Simulation summary

gas-phase dissociative ionization e⁻ + GaH2(SiMe3) → GaH(SiMe3)⁺ + H + 2 e⁻ by B2GP-PLYP-D3(BJ)//ωB97X-D3(BJ) (remark: not checked against measurements) → thermodynamic energy threshold E_thr at 0 K 9.03 eV
β-Si3N4, vacancy on the nitrogen sublattice neighboring a vacancy on the silicon sublattice, net charge -1, on 3-fold N (N–Si distance 1.73 Å) and 3-fold N (N–Si distances 1.73 to 1.74 Å) sites by DFT (r2SCAN) (remark: such values missed their lab check; the frozen core may make Si's shifts 10 to 20% too large) → initial-state ΔBE(Si 2p) vs. defect-free crystal (single atom at r = 1.9 Å from defect center) -0.26 eV, initial-state ΔBE(Si 2p) vs. defect-free crystal (single atom at r = 2.3 Å from defect center) -0.20 eV, initial-state ΔBE(Si 2p) vs. defect-free crystal (single atom at r = 2.7 Å from defect center) -0.29 eV, initial-state Si 2p BE shift vs. pristine bulk (one atom at 3.4 Å from the defect center, lower-valued of 2 distinct environments there) -1.51 eV, initial-state Si 2p core-level binding energy shift relative to the pristine crystal for an atom 3.4 Å from the defect center (higher value of 2 inequivalent site types at that distance) -0.29 eV, initial-state ΔBE(Si 2p) vs. defect-free crystal (single atom at r = 3.7 Å from defect center) -1.43 eV
polar orthorhombic (Pca21) ZrO2 with Gd on 6.25% of the cation sites, Ge on 3.12% of the cation sites and compensating vacancies on 1.56% of the O sites, stress-free, one quasi-random Zr29Gd2GeO63 cell, single domain, axis 1 the long one and 3 along the polarization as counted from fluorite by r2SCAN+rVV10 (remark: functionals disagree widely) → clamped-ion term e33^(0) 0.59 C m⁻², e33 − e33^(0), with e33^(0) the clamped-ion term -1.78 C m⁻²
FSG (SiOF) with 7 at.% F (modeled as Si36F8O68), one H2O molecule, site of lowest insertion energy in one supercell, nearest atom of the unperturbed glass 2.85 Å from its center, tightest contact H–F 1.93 Å, thermal motion neglected by r2SCAN+rVV10 (remark: the glass is a bond-switching model) → 7th highest harmonic normal-mode frequency of the gas species with the glass network fixed 180 1/cm, 8th highest harmonic normal-mode frequency of the gas species with the glass network fixed 110 1/cm, 9th highest harmonic normal-mode frequency of the gas species with the glass network fixed 80 1/cm
bare (111)-oriented copper surface, surface Cu atom (bonded to 9 Cu, and to Cl of the adsorbate; level with the adsorbate-free surface's top heavy atom; one of 3 alike) beside reacted ZnCl2 (split into ClZn (on Cu) and Cl (on Cu)), coverage 1.14 × 10¹⁴ cm⁻² by PBEsol ΔSCF on r2SCAN+rVV10 geometries (remark: its lab check passed, but had no case like this; other products may be lower) → Cu 2p3/2 core-electron binding energy (CEBE) from EF on a scale anchored to one measured line 932.57 eV, Cu 2p3/2 relative binding energy (substrate line set to zero) -0.24 eV
CpH adsorbed on Ru(0001) by RPBE//rev-vdW-DF2 (remark: the same calculation in rev-vdW-DF2 missed its lab check on binding energies) → Gibbs free energy change on adsorption (harmonic) at 200 °C and 10 Pa 0.45 eV, Gibbs free energy change on adsorption (harmonic) at 300 °C and 10 Pa 0.73 eV, Gibbs free energy change on adsorption (harmonic) at 400 °C and 10 Pa 1.00 eV
isolated K⁰–Ba⁰ atom pair, lowest state found, impact parameter b = 0, vs. Ecm by scalar-relativistic CCSD(T) (remark: not checked against measurements) → distance of closest approach at 1000 eV 0.607 angstrom, distance of closest approach at 3000 eV 0.4162 angstrom
AlSb (No. 216), interstitial titanium atom by hybrid DFT (HSE06) (remark: a lower state may be missing; spin-orbit coupling matters here, and is left out; less sure for a partly filled d or f shell; a charge may not be stable; this method missed its lab check) → ε(+1/+2) − Ev 0.25 eV, Ec − ε(+1/+2) 1.51 eV
gas-phase protonolysis TS for NbF5 + H2O2 → Nb(OOH)F4 + HF, along the singlet reaction coordinate by ωB97X-D3(BJ) → absolute value of the imaginary frequency 452 1/cm, overall charge on the first reactant's atoms by Hirshfeld (stockholder) partitioning -0.02 e
zinc-blende GaAs (F-43m), interstitial H, charge 0, spin 1/2, about C3v symmetry, nucleus: As with 4 Ga at 2.43 to 2.46 Å, 3.63 Å from the atom with the most spin, mean of 3 alike by DD-PBE0 on HSE06 geometries (remark: this charge is never the stable one) → ⁷⁵As NQCC -12.4 MHz, spin density integrated over the atom's Voronoi cell 0.013 electrons
gaseous CoCl(CO)2, name: dicarbonylchlorocobalt by B2GP-PLYP-D3(BJ)//ωB97X-D3(BJ) (remark: the singlet is spin-contaminated, so the true gap is probably about twice this) → Eel(S = 0) − Eel(S = 1) 0.45 eV
zinc blende ZnO doped with 33.3% Cd on the cation sites, relaxed lattice parameters and positions (zero stress), one Zn32Cd16O48 SQS, no configurational averaging by r2SCAN+rVV10 → crystal volume per cation-sublattice site 25.95 Å³
Ca and Ti co-doped wurtzite AlN (25% and 25% of cation sites, respectively), cell and ions relaxed to zero stress, one Al24Ca12Ti12N48 SQS cell, single ferroelectric domain by hybrid DFT (HSE06) (remark: not checked against measurements) → elastic stiffness constant C11 251 GPa, elastic stiffness constant C12 130 GPa, elastic stiffness constant C13 114 GPa, elastic stiffness constant C33 198 GPa, elastic stiffness constant C44 80 GPa
the aqueous cleavage of the Si-N bond of Si(OH)3-NH2 (a cluster model of silicon nitride) by F⁻, 1 further explicit water, etchant at 1 mol/L, associative path by ωB97M-V/C-PCM//B3LYP-D4 (remark: this method missed its lab check; in ωB97M-V/SMD it lies below a neighboring minimum, so is no barrier from that side; with so few waters the separated reactants lie too high, so the etchant seems too reactive) → Gibbs energy ΔG of transition state 3 (hydrogen transfer step) with respect to infinitely separated reactants at 25 °C 14.0 kJ mol⁻¹
4H-SiC (P63mc), Cr on C's site, on the 2a site with 4 Si neighbours at a mean 1.89 Å by hybrid DFT (HSE06) → shortest Cr–Si bond length, q = 0 2.14 angstrom, distance of the Cr atom from the lattice site, charge 0 1.09 angstrom, shortest Cr–Si bond length, q = -1 2.09 angstrom, distance of the Cr atom from the lattice site, charge -1 1.10 angstrom
heavily doped Ge (Fd-3m) with Si substituting for 1.56% of the host atoms (6.8×10²⁰ cm⁻³), periodic dopants in charge state q = 0, undoped lattice parameters from r2SCAN, w/o SOC, CB edge taken as Ec(L) by LAK on r2SCAN geometries (remark: not checked against measurements) → impurity scattering potential for electrons (rms matrix element times cell volume) at q = 0.96 Å⁻¹ and 0.02 eV from the conduction band edge 15 eV Å³
tBuNH2 adsorbed on bare α-Al2O3(0001), adsorbed without dissociation, 0.73/nm² by r2SCAN+rVV10 → ΔE_ads (negative means binding) -2.23 eV
gas-phase reaction SbH2(NHtBu) → SbH2(NH2) + Me2C=CH2 by CCSD(T)//PBE0-D3(BJ) (remark: not checked against measurements) → enthalpy of reaction at 298 K 67.0 kJ mol⁻¹
2H-MoSe2 (P63/mmc) with P on 2.08% of the Se sites (6.7×10²⁰ cm⁻³), bulk layered crystal, periodic array of neutral dopants, at the undoped r2SCAN+rVV10 lattice, no spin-orbit coupling by TASK on r2SCAN+rVV10 geometries (remark: not checked against measurements; the mass is rough, as the band is strongly mixed) → ratio of doped to pristine band group velocity at the Fermi level, with supercell folding corrected for 0.96
orthorhombic antipolar ZrO2 (space group No. 61, Pbca) containing magnesium on 3.12% of its cation sites and charge-balancing oxygen vacancies on 1.56% of its O sites, relaxed lattice parameters and positions (zero stress), one Zr31MgO63 SQS, no configurational averaging by DFT-LDA (remark: not checked against measurements) → smallest pseudocubic lattice constant 4.985 angstrom, intermediate-length cell edge in the pseudocubic setting 5.042 angstrom, longest pseudocubic lattice constant 5.202 angstrom
gas-phase dissociative electron attachment e⁻ + Si(allyl)Me3 → Si(allyl)Me2 + CH3⁻ by PBE0-D3(BJ)//ωB97X-D3(BJ) (remark: not checked against measurements) → thermodynamic energy threshold E_thr at 0 K 3.70 eV
gas-phase reaction ZrBr(OMe)3 → ZrBr(OMe)2 + OMe by ωB97M-V//PBE0-D3(BJ) (remark: not checked against measurements) → bond dissociation enthalpy, ΔH_298 469.2 kJ mol⁻¹, reaction free energy at 298 K and 1 bar 417 kJ mol⁻¹, reaction free energy at 500 K and 1 bar 378 kJ mol⁻¹, reaction free energy at 700 K and 1 bar 340 kJ mol⁻¹
interstitial carbon at the asymmetric 35.4° Σ27 grain boundary (1 -4 1)/(-11 -4 5) in face-centred cubic rhodium, number 67 of 129 candidate sites, most stable first, ranked by a machine-learned force field, solute areal density 1.09 nm⁻² by RPBE (remark: not checked against measurements) → segregation energy relative to the most stable bulk Rh site (negative = bound) -0.06 eV
thermal ALD of PtSi on Si-terminated PtSi(011) (b < a < c setting) using Pt(PF3)4 followed by SiH3CH3, doses: 10 Pa for 2 s then 100 Pa for 10 s, with 5 s purges by a mean-field microkinetic model on RPBE//rev-vdW-DF2 (worse than guessing on published processes) (remark: this model missed its lab check; growth from the precursor alone may be false; saturation is unsure, as dense layers rebuild the surface; no growth of PtSi; that may be false, as this functional puts deposition too far uphill) → net Pt GPC at 100 °C 0.00 atoms/nm², net Si GPC at 100 °C 0.00 atoms/nm², net Pt GPC at 200 °C 0.00 atoms/nm², net Si GPC at 200 °C 0.00 atoms/nm², net Pt GPC at 400 °C 0.00 atoms/nm², net Si GPC at 400 °C 0.00 atoms/nm²
organosilicate glass (SiCOH) with CH3/Si = 2/3 (Si27C18O45H54 model), reaction Si-CH3 + H2S → Si-SH + CH4 of one molecule with one Si-CH3 bond, at a typical Si–C linkage of 1.85 Å, target Si bonded to 3 O and 1 C, leaving C to 3 H and 1 Si, with Si–C–X angles of 108°, 112° and 113° by PBE0-D3(BJ) on r2SCAN+rVV10 geometries (remark: not checked against measurements; the glass is a bond-switching model) → insertion energy of the intact molecule from the gas phase to a site beside the bond in the empty glass -0.32 eV
gas-phase reaction HfCpCl3 + cyclo[OSiH2OSiH2OSiH2OSiH2] → Hf(OSiH2OSiH2OSiH2OSiH2Cl)CpCl2, second reactant: a molecular model of a siloxane ring of four Si; surface modeled: silica by transition-state theory with Eckart tunneling on PBE0-D3(BJ)//ωB97X-D3(BJ) (remark: not checked against measurements; part of the path wasn't followed, so the barrier may be higher) → log10 k_HPL at 100 °C (k in cm³/molecule/s) -25.7, log10 k_HPL at 200 °C (k in cm³/molecule/s) -23.9, log10 k_HPL at 300 °C (k in cm³/molecule/s) -22.7, log10 k_HPL at 400 °C (k in cm³/molecule/s) -21.8
SiCl on the mixed silicon/titanium-terminated Ti5Si3 (0001) surface by optB88-vdW//rev-vdW-DF2 (remark: the same calculation in rev-vdW-DF2 missed its lab check; the program warned about an electronic state) → ΔE_form with SiH4, HCl and H2 gases as the energy reference -1.76 eV
wurtzite AlN (No. 186), sulfur-on-nitrogen substitution, charge +1, defect conc. 1E20 cm-3, w/o free-carrier scattering by r2SCAN + T-matrix and Boltzmann transport (remark: this method missed its lab check on dopants that give free carriers; the defect's scattering is probably a little low) → κL (⊥ c, 300 K) 200 W/m·K, c-axis lattice thermal conductivity κL at 300 K 187 W/m·K
gas-phase dissociation AlH(NHtBu)⁻ → AlH⁻ + NHtBu by ωB97M-V//ωB97X-D3(BJ) (remark: not checked against measurements) → dissociation energy D_0 3.69 eV
splitting of surface-bound Mo(NH3)Cl into surface-bound Mo(NH2)Cl and one hydrogen adatom on the (001) face of beta-Mo2N terminated by molybdenum and nitrogen by r2SCAN+rVV10//rev-vdW-DF2 (remark: this method puts whole depositions too far uphill; the program warned about an electronic state) → reaction energy E_rxn, non-interacting separate adsorbates -1.01 eV
NiSi (No. 62), magnesium-on-silicon substitution by optB86b-vdW on r2SCAN geometries (remark: not checked against measurements) → defect formation energy of dissolved Mg, chemical potentials fixed by bulk Mg and bulk Si 0.50 eV
gas-phase ion-pair formation e⁻ + GaMe2(NC4H8) → GaMe(NC4H8)⁺ + CH3⁻ + e⁻, ligand: pyrrolidino by ωB97M-V//ωB97X-D3(BJ) (remark: not checked against measurements) → thermodynamic energy threshold E_thr at 0 K 9.19 eV